{"formula": "cobalt disilicide (CoSi2)", "sg": "Fm-3m, cubic", "case": "V_Si–B complex", "xc": "RPBE on rescaled r2SCAN geometries", "remark": "not checked against measurements; the lowest interstitial has a host atom off its site, which may take a high barrier to reach; in the undisturbed crystal it would dissolve less, bind to vacancies much more strongly and perhaps move faster", "base-10 logarithm of the number of vacancies per host atom needed to bind half of the boron atoms at 100 °C": -16.7, "base-10 logarithm of the number of vacancies per host atom needed to bind half of the boron atoms at 400 °C": -9.4, "base-10 logarithm of the number of vacancies per host atom needed to bind half of the boron atoms at 800 °C": -5.9}